Simulation summary

Compound & Symmetry & Case & Theory & Remark & Result \\
\hline
beta-Si₃N₄ & P6₃/m & Ge–Mg defect pair (Ge_Si–Mg_Si), charge -1, spin 1/2, about Cs symmetry, nucleus: N with 1 Si at 1.73 Å, 1 Ge at 1.82 Å and 1 Mg at 2.00 Å, with the most spin & HSE06 & - & ¹⁴N Fermi contact hyperfine constant 25.4 MHz; nitrogen-14 anisotropic hyperfine parameter (A∥ − a)/2 37.0 MHz; ∫(ρ↑ − ρ↓) dV over the atom's Voronoi cell 0.766 electrons; local s-channel spin population (PAW-sphere projection) 0.019 electrons; p-orbital spin population in the atom's PAW sphere 0.505 electrons \\
rocksalt MgO & - & N–N defect pair (N_O–N_O), charge +2, spin 1, about D2h symmetry, nucleus: N with 1 N at 1.30 Å and 4 Mg at 2.03 to 2.32 Å, part of the defect and with the most spin, mean of 2 alike & HSE06 & - & ¹⁴N Fermi contact hyperfine constant 10.6 MHz; nitrogen-14 anisotropic hyperfine parameter (A∥ − a)/2 -11.6 MHz; e²Qq/h (¹⁴N) 1.78 MHz; η_Q 0.29; ∫(ρ↑ − ρ↓) dV over the atom's Voronoi cell 0.847 electrons; local s-channel spin population (PAW-sphere projection) 0.018 electrons \\
wurtzite GaN & P6₃mc & Fe–Zn defect pair (Fe_Ga–Zn_Ga), charge -1, spin 5/2, about Cs symmetry, nucleus: N with 2 Ga at 1.91 Å, 1 Fe at 1.92 Å and 1 Zn at 2.03 Å, 1.92 Å from the atom with the most spin & HSE06 & - & ¹⁴N Fermi contact hyperfine constant 5.34 MHz; nitrogen-14 anisotropic hyperfine parameter (A∥ − a)/2 0.89 MHz; ∫(ρ↑ − ρ↓) dV over the atom's Voronoi cell 0.204 electrons; local s-channel spin population (PAW-sphere projection) 0.011 electrons; p-orbital spin population in the atom's PAW sphere 0.128 electrons \\
wurtzite AlN & P63mc & Y on Al's site next to a vacancy of Al, charge -2, spin 1/2, about Cs symmetry, nucleus: N with 4 Al at 1.87 to 2.23 Å, 2.82 Å from the atom with the most spin & DD-PBE0 on HSE06 geometries & - & ¹⁴N Fermi contact hyperfine constant 9.61 MHz; nitrogen-14 anisotropic hyperfine parameter (A∥ − a)/2 3.19 MHz; e²Qq/h (¹⁴N) 0.43 MHz; ∫(ρ↑ − ρ↓) dV over the atom's Voronoi cell 0.059 electrons \\
orthorhombic Si₂N₂O & Cmc2₁ & Sc incorporated on the Si sublattice, charge 0, spin 1/2, about C1 symmetry, nucleus: N with 3 Si at 1.72 to 1.73 Å, 2.76 Å from the atom with the most spin & HSE06 & - & ¹⁴N Fermi contact hyperfine constant 1.32 MHz; nitrogen-14 anisotropic hyperfine parameter (A∥ − a)/2 2.29 MHz; e²Qq/h (¹⁴N) -1.90 MHz; η_Q 0.11; ∫(ρ↑ − ρ↓) dV over the atom's Voronoi cell 0.039 electrons; local s-channel spin population (PAW-sphere projection) 0.001 electrons \\
cubic BN & F4̄3m & Si–H defect pair (Si_B–Hᵢ), charge +1, spin 1/2, about C3v symmetry, nucleus: N with 4 B at 1.57 Å, 3.16 Å from the atom with the most spin, mean of 3 alike & r²SCAN on HSE06 geometries & this charge is never the stable one; in a test radical the isotropic part was over 25% off the all-electron value & ¹⁴N Fermi contact hyperfine constant 4.66 MHz; nitrogen-14 anisotropic hyperfine parameter (A∥ − a)/2 0.18 MHz \\
cubic Y₂O₃ & - & N–N defect pair (N_O–N_O), charge +3, spin 1/2, about C1 symmetry, nucleus: N with 1 N at 1.18 Å and 3 Y at 2.42 to 2.95 Å, part of the defect and with the most spin & r²SCAN on HSE06 geometries & in a test radical the isotropic part was over 25% off the all-electron value & ¹⁴N Fermi contact hyperfine constant 17.1 MHz; nitrogen-14 anisotropic hyperfine parameter (A∥ − a)/2 23.7 MHz \\
zinc-blende GaAs & F-43m & N on As's site next to Si on Ga's site, charge 0, spin 1/2, about Cs symmetry, nucleus: N with 1 Si at 1.83 Å and 3 Ga at 2.14 to 2.16 Å, part of the defect, 1.83 Å from the atom with the most spin & HSE06 & this charge is never the stable one; probably depends on the cell's size & ¹⁴N Fermi contact hyperfine constant 174 MHz; nitrogen-14 anisotropic hyperfine parameter (A∥ − a)/2 0.43 MHz; e²Qq/h (¹⁴N) 0.51 MHz; η_Q 0.38; ∫(ρ↑ − ρ↓) dV over the atom's Voronoi cell 0.065 electrons; local s-channel spin population (PAW-sphere projection) 0.052 electrons \\
monoclinic ZrO₂ & - & Mg–N defect pair (Mg_Zr–N_O), charge 0, spin 1/2, on the O site with 3 Zr at a mean 2.09 Å, about C1 symmetry, nucleus: N with 1 O at 1.37 Å, 2 Zr at 2.24 to 2.26 Å and 1 Mg at 2.39 Å, part of the defect and with the most spin & r²SCAN on HSE06 geometries & in a test radical the isotropic part was over 25% off the all-electron value & ¹⁴N Fermi contact hyperfine constant 50.9 MHz; nitrogen-14 anisotropic hyperfine parameter (A∥ − a)/2 36.4 MHz \\
tetragonal ZrSiO₄ & I4₁/amd & F–N defect pair (F_O–N_O), charge +1, spin 1/2, about Cs symmetry, nucleus: N with 1 Si at 1.74 Å and 2 Zr at 2.22 to 2.30 Å, part of the defect and with the most spin & HSE06 & - & ¹⁴N Fermi contact hyperfine constant 23.1 MHz; nitrogen-14 anisotropic hyperfine parameter (A∥ − a)/2 38.9 MHz; e²Qq/h (¹⁴N) 5.66 MHz; η_Q 0.21; ∫(ρ↑ − ρ↓) dV over the atom's Voronoi cell 0.873 electrons; local s-channel spin population (PAW-sphere projection) 0.019 electrons \\
alpha-Ge & - & N–Si defect pair (N_Ge–Si_Ge), at the measured lattice, charge 0, spin 1/2, about Cs symmetry, nucleus: N with 1 Si at 1.80 Å and 2 Ge at 1.99 to 2.00 Å, part of the defect, 3.02 Å from the atom with the most spin & r²SCAN on HSE06 geometries & in a test radical the isotropic part was over 25% off the all-electron value & ¹⁴N Fermi contact hyperfine constant 43.5 MHz; nitrogen-14 anisotropic hyperfine parameter (A∥ − a)/2 3.45 MHz \\
A-type La₂O₃ & - & N–Si defect pair (N_O–Si_La), charge +1, spin 1/2, on the O site with 6 La at a mean 2.73 Å, about Cs symmetry, nucleus: N with 5 La at 2.41 to 2.75 Å, part of the defect and with the most spin & HSE06 & this charge is never the stable one & ¹⁴N Fermi contact hyperfine constant 17.1 MHz; nitrogen-14 anisotropic hyperfine parameter (A∥ − a)/2 37.0 MHz; e²Qq/h (¹⁴N) 5.68 MHz; η_Q 0.01; ∫(ρ↑ − ρ↓) dV over the atom's Voronoi cell 0.885 electrons; local s-channel spin population (PAW-sphere projection) 0.017 electrons \\